* Ga6Te3Se2S [Cm, no. 8], neutral S-on-Se antisite (S_Se) (site 1 of 2), 36-atom cell, chemical potentials of the pure elements: rVV10 ΔEf -0.3 eV
* Cd3SnTe4 [I-42m], neutral Cd-on-Sn antisite, 32-atom cell, from the pure elements: vdW-DF2 ΔEf -0.6 eV
* ZrTi4NbN6 [P3m1], neutral Nb vacancy, 48-atom cell, from the pure elements: PBEsol ΔEf 1.7 eV
* ordered In0.25Ga0.5Al0.25As [I-4, no. 82], neutral Ga-site vacancy (V_Ga) (site 1 of 2), 32-atom cell, chemical potentials of the pure elements: SevenNet-0 (machine-learned potential) ΔEf 2.0 eV
* MgCd5HgTe7 [P1, no. 1], neutral Hg-on-Cd antisite (Hg_Cd) (site 2 of 5), 28-atom cell, chemical potentials of the pure elements: optB88-vdW (remark: doubtful: it includes the strain energy of another functional's geometry) ΔEf 0.7 eV
* Hg2Zn2OF6 [Fd-3m, no. 227], neutral F-site vacancy (V_F), 44-atom cell, chemical potentials of the pure elements: r2SCAN ΔEf 3.6 eV
* Hf2ZrS4Se2, neutral Zr-site vacancy (V_Zr) in a sheet, 36-atom cell, chemical potentials of the pure elements: mBEEF (remark: doubtful: it includes the strain energy of another functional's geometry) ΔEf 8.0 eV
* La2Pd4GeAs3 [P-4m2, no. 115], neutral interstitial As (As_i), 30-atom cell, chemical potentials of the pure elements: rev-vdW-DF2 (remark: doubtful: it includes the strain energy of another functional's geometry) ΔEf 2.7 eV
* ordered ZrTa0.5Nb0.5Te4 [P-3m1, no. 164], neutral Zr-site vacancy (V_Zr), 36-atom cell, chemical potentials of the pure elements: HSE06+D3(BJ) (remark: doubtful: it includes the strain energy of another functional's geometry) ΔEf 5.5 eV
* Ba2CuGe3 [Fmmm, no. 69], neutral Ba-site vacancy (V_Ba) (next to 2 Cu and 10 Ge), 24-atom cell, chemical potentials of the pure elements: LDA (remark: doubtful: it includes the strain energy of another functional's geometry) ΔEf 3.6 eV
* Co4InSe8 [F-43m, no. 216], neutral Co-site vacancy (V_Co), 26-atom cell, chemical potentials of the pure elements: LDA (remark: doubtful: it includes the strain energy of another functional's geometry) ΔEf 2.1 eV
* SrCaGa4 [F-43m], neutral Sr vacancy, 48-atom cell, from the pure elements: mBEEF (remark: doubtful: it includes the strain energy of another functional's geometry) ΔEf 1.2 eV
* Co6Ga5Al [Cmmm, no. 65], neutral Co-site vacancy (V_Co) (next to 1 Al and 7 Ga), 36-atom cell, chemical potentials of the pure elements: PET-OMat-S (machine-learned potential) ΔEf 0.5 eV
* ordered CdSn0.5Ge0.5As2 [I-4, no. 82], neutral Cd-site vacancy (V_Cd) (site 1 of 2), 32-atom cell, chemical potentials of the pure elements: PBEsol+D3(BJ) (remark: doubtful: it includes the strain energy of another functional's geometry) ΔEf 2.2 eV
* KVCl6 [F-43m, no. 216], neutral K-site vacancy (v_K), 32-atom cell, chemical potentials of the pure elements: LDA (remark: doubtful: it includes the strain energy of another functional's geometry) ΔEf 5.3 eV
* BeCdZn2S4 [Cm, no. 8], neutral S-site vacancy (V_S) (site 6 of 8), 32-atom cell, chemical potentials of the pure elements: PET-OMat-S (machine-learned potential) ΔEf 2.9 eV